First-principles data

crystal & space group & theory & result \\
\hline
Ga₂Ir₃Zn₂ & R3̄m & r2SCAN & ⟨q_Bader⟩(Ir) -0.87 e; ⟨q_Bader⟩(Zn) 0.53 e; ⟨q_Bader⟩(Ga) 0.77 e \\
Hf₇O₁₆Sr₂ & R3̄ & r2SCAN & G-modulus 98.0 GPa; Young modulus 252 GPa; Poisson's ratio (μ) 0.29; volumetric mass density 8.92 g/cc; bulk modulus −V(∂P/∂V) 197 GPa; A^U 0.16 \\